1. D019 WIr$_3$, Cu atom occupying a W lattice site ($\mathrm{Cu_{W}}$), 1 in 6: r2SCAN lattice constant a 5.488 Å, lattice constant c 4.398 Å, mean distance from the doped site to its 12 nearest neighbours 2.741 Å, change in volume per atom -0.737 %
2. Ag1 Al1 S4 Zn2 [I$\bar{4}$2m], Hg atom occupying an Al lattice site ($\mathrm{Hg_{Al}}$), 1 in 4: r2SCAN lattice constant a 5.510 Å, lattice constant c 10.93 Å, mean distance from the doped site to its 4 nearest neighbours 2.506 Å, change in volume per atom 1.825 %